Simulation summary

- Sr3HfTi2O9 (P4/mmm, #123): DFT (PBEsol) (remark: doubtful: it includes the strain energy of another functional's geometry) formation energy -3.3 eV per atom
- Pb2GeSiO8 (Pmmm): DFT (PBE) formation energy -1.3 eV per atom
- NiCu2Al (F-43m, #216): RPBE formation energy -0.3 eV per atom
- CuScF2Br2 (P4mm): PBE+D3(BJ) formation energy -2.1 eV per atom
- ZrSiGe2O8 (P-1, #2): r2SCAN meta-GGA (remark: doubtful: it includes the strain energy of another functional's geometry) formation energy -2.5 eV per atom
- MgZn2O3 (P3m1, #156): DFT (PBEsol) formation energy -1.9 eV per atom
- ScAlN2 (I41/amd, #141): r2SCAN meta-GGA (remark: doubtful: it includes the strain energy of another functional's geometry) formation energy -1.7 eV per atom
- AlB2N3 (P63/mmc, #194): PET-OMat-S (machine-learned potential) (remark: doubtful: it includes the strain energy of another functional's geometry) formation energy -0.5 eV per atom
- CuGaBS4 (I-4, #82): MACE-MPA-0 (machine-learned potential) formation energy -0.4 eV per atom
- MnCoGe (P63/mmc): DFT-LDA formation energy -0.2 eV per atom
- AgGaO2 (P3m1, #156): DFT-LDA formation energy -1.1 eV per atom
- La3Pb7 (Cmmm, #65): PET-MAD-S 1.6 (machine-learned potential) formation energy -0.6 eV per atom
- TaNbS4 (P-3m1, #164): MACE-MPA-0 (machine-learned potential) (remark: doubtful: it includes the strain energy of another functional's geometry) formation energy -1.0 eV per atom
- HCrO2 (Pmn21, #31): r2SCAN meta-GGA (remark: not the ground state) formation energy -1.9 eV per atom; vs experiment: Cr2O3(H2O) (phase not stated): formation enthalpy -360 kcal/mol (298 K)
- MnCrTi2 (Fm-3m, #225): r2SCAN+rVV10 (remark: doubtful: it includes the strain energy of another functional's geometry) formation energy 0.1 eV per atom
- Na6Cl5Br (Cmmm, #65): DFT (PBE) formation energy -1.8 eV per atom
- PbSnNb2O6 (P4/mmm, #123): DFT-LDA formation energy -2.4 eV per atom
- LuTaO4 (P-4m2): r2SCAN meta-GGA (remark: doubtful: it includes the strain energy of another functional's geometry) formation energy -3.4 eV per atom
- WReS4 (P-6m2): rev-vdW-DF2 (remark: doubtful: it includes the strain energy of another functional's geometry) formation energy -0.7 eV per atom
- Li3In2Bi2 (C2/m, #12): PET-MAD-S 1.6 (machine-learned potential) formation energy -0.2 eV per atom
- GeSnO3 (Amm2, #38): RPBE (remark: doubtful: it includes the strain energy of another functional's geometry) formation energy -1.1 eV per atom
- Pb3HfZr2Se9 (P3m1, #156): r2SCAN+rVV10 (remark: doubtful: it includes the strain energy of another functional's geometry) formation energy -1.0 eV per atom
- Ta3Al5 (Pmmm, #47): DFT (PBEsol) formation energy -0.2 eV per atom
- CuAl3 (Pm-3m, #221): PBE+D3(BJ) formation energy 0.0 eV per atom